Formula & Space group & Case & Theory & Remark & Result & measured \\
\hline
shandite-type Co$_3$InS$_2$Sn & - & substitutional Bi impurity at the Sn site ($\mathrm{Bi_{Sn}}$), 1 of 4 replaced & SevenNet-0 (machine-learned potential) & - & substitution energy 0.63 eV & - \\
sodium zinc mercury arsenide Na$_4$ZnHg$_3$As$_4$ & I$\bar{4}$2m & - & PET-OMat-S (machine-learned potential) & - & energy of formation -0.21 eV per atom & - \\
BN & P$\bar{6}$m2 & 2D form, thickness 1 layer & PBE & doubtful: it includes the strain energy of another functional's geometry & energy of formation -1.28 eV per atom & - \\
rhombohedral GeSe & - & neutral Se-site vacancy ($\mathrm{V_{Se}}$), 32-atom supercell, Ge-rich conditions & SevenNet-0 (machine-learned potential) & doubtful: it includes the strain energy of another functional's geometry & defect formation energy 1.05 eV & - \\
SnO & Pmn21 & sheet, 2 layers & PBE+D3(BJ) & - & calculated smallest direct gap 2.320 eV & bulk SnO (P4/nmm): smallest direct gap = 2.5 eV \\
zero-dimensional perovskite Br$_6$Cs$_4$Pb & R$\bar{3}$c & - & r2SCAN & doubtful: it includes the strain energy of another functional's geometry & energy of formation -1.91 eV per atom & - \\
zinc-blende BP(110) surface & F$\bar{4}$3m & 9.6 Å thick film & SCAN & - & ionization potential 5.85 eV & - \\
lanthanum lutetium oxide LaLuO$_3$ & P$\bar{3}$m1 & - & PBEsol & - & lattice constant a 3.744 Å; lattice constant c 11.74 Å & - \\
CuPt-ordered InGaP2 & R3m & (11-20) surface, 4.0 Å film & HSE06@PBE & - & calculated smallest direct gap 2.793 eV & bulk Ga0.5In0.5P (CuPt-ordered, R3m): band gap = 1.85 eV (298 K, ordered alloy, smallest gap observed) \\
As$_2$Ga$_4$PSb & Cm & - & PBE & without LO-TO splitting & top optical phonon 333 cm⁻¹ & - \\
CaF2-type CoSi$_2$(111) surface & - & 18.4 Å thick film & SevenNet-l3i5 (machine-learned potential) & - & surface energy 1.33 J/m² & - \\
titanium oxide TiO$_2$ & Pnma & (010)-oriented surface, 3.8 Å thick film & PBE & - & electron affinity 4.22 eV & TiO2 (phase not stated): electron affinity = 4.2 eV (approximate, solar cell photoanode) \\
strontium gallium bismuth oxide Sr$_6$GaBiO$_2$ & P4/mmm & - & r2SCAN & - & volume 27.0 Å³ per atom & - \\
SnGeSe4 & P2/m & - & PBE+D3(BJ) & doubtful & density of states within about 0.2 eV of the Fermi level 0.135 states/eV per atom & - \\
titanium selenide TiSe$_2$ & - & substitutional Bi impurity at the Ti site ($\mathrm{Bi_{Ti}}$) in a sheet, dopant: Bi, 8.33% & optB88-vdW & - & density of states within about 0.4 eV of the Fermi level 0.245 states/eV per atom & - \\
orthorhombic SiSr$_2$(010) surface & - & 7.7 Å thick film & PBE+D3(BJ) & - & work function 2.14 eV & - \\
BaSr7Zn4S12 & Pm & - & PET-MAD-S 1.6+D3(BJ) (machine-learned potential) & - & transverse speed of sound in a polycrystal 2.789 km/s; elastic Debye temperature 321.5 K & - \\
intermetallic NbW$_2$Mo$_2$ & I4mm & neutral W-site vacancy ($\mathrm{V_{W}}$) (8-fold site), relative to the pure elements, supercell of 25 atoms & LDA & doubtful: it includes the strain energy of another functional's geometry & defect formation energy 4.32 eV & - \\
As$_6$BiSb$_5$ & Cm & - & PBE & - & density of states within about 0.4 eV of the Fermi level 0.177 states/eV per atom; energy of mixing from SbAs and BiAs in the C2/m structure 1.140 meV/atom & - \\
intermetallic TiCo$_2$Al & P4/mmm & neutral Co-on-Ti antisite ($\mathrm{Co_{Ti}}$), relative to the pure elements, supercell of 32 atoms & PBEsol & - & defect formation energy 1.36 eV & - \\
intermetallic TiMoCoAu(110) surface & P4mm & 4.5 Å thick film & PBE & - & surface energy 1.71 J/m² & - \\
intermetallic Sr$_2$Pt$_2$Cd(100) surface & Immm & 4.5 Å thick film & PBEsol & - & surface energy 0.78 J/m² & - \\
tolbachite (CuCl2) & C2/m & Au substituting for Cu, 25% Au & vdW-DF-cx & - & calculated widest gap near the Fermi level 3.127 eV; calculated gap between filled and empty levels 0.000 eV & - \\
FH$_3$Hf$_2$Te$_2$ & Fmmm & - & PBE & - & volume 22.0 Å³ per atom & - \\
CdZnAl4O8 & F-43m & - & r2SCAN & - & lattice constant a 8.244 Å & - \\
intermetallic MnFe(101) surface & P4/mmm & 7.9 Å thick film & PBEsol & doubtful & surface energy 2.92 J/m² & - \\
Ga2NAs & R3m & neutral Cu interstitial, 28-atom cell & PBE & - & largest shift of a host atom 0.620 Å & - \\
titanium tin selenide TiSnSe & P3m1 & substitutional In impurity at the Sn site ($\mathrm{In_{Sn}}$), dopant: In, 11.1% & PBEsol & - & density of states within about 0.4 eV of the Fermi level 0.622 states/eV per atom & - \\
TaWS2Se2 & Pm & sheet, 2 layers & PBE & - & density of states within about 0.2 eV of the Fermi level 0.496 states/eV per atom & - \\
MoS$_4$Se$_2$Te$_2$W$_3$ & Pm & - & MACE-MPA-0+D3(BJ) (machine-learned potential) & - & energy of formation -0.64 eV per atom & - \\
Mg2Cl3Br & P-6m2 & (11-20) surface, 6.5 Å film & PBEsol & - & electron affinity 3.60 eV & - \\
indium antimonide InSb & Pmmn & (010)-oriented surface, 9.1 Å thick film & r2SCAN+D3(BJ) & doubtful: it includes the strain energy of another functional's geometry & surface energy 0.54 J/m² & - \\